First-principles data

DFT (r2SCAN) gives an O atom (bonded to 4 Zn; 3.19 Å from the defect) at an O vacancy (charge 0; the missing O was bonded to 1 Ga and 2 Zn; nearest metals Zn at 1.3 Å, Ga at 1.6 Å, Zn at 2.2 Å, Zn at 3.4 Å and Ga at 3.4 Å) in amorphous oxide of Ga and Zn in the atomic ratio 1:2 (remark: not checked against measurements; a learned potential made the glass; with the core hole its sign may differ) an O 1s binding energy shift in the initial-state approximation, relative to the O mean in the pristine film of 0.70 eV and a defect-induced initial-state shift in the O 1s binding energy of the same atom of 0.35 eV. DFT (r2SCAN) gives a regular (non-defect) O atom near the SiO2-on-Si(110) interface (0.7 Å into the amorphous SiO2 from interface 1, total charge +1, reaction: H in a bond of the channel → H on the interface's O) (remark: one path at one site in one model; the reactants have a lower arrangement; only H's modes are counted; not checked against measurements) a ΔZPE of the forward barrier for H of -0.090 eV, a ZPE correction to the forward barrier (D) of -0.064 eV, a ΔZPE of the reverse barrier with hydrogen of -0.176 eV, a ZPE correction to the reverse activation energy (D) of -0.124 eV, a ΔE_ZPE (reaction, H) of 0.086 eV and a zero-point energy correction to the reaction energy, with deuterium of 0.061 eV.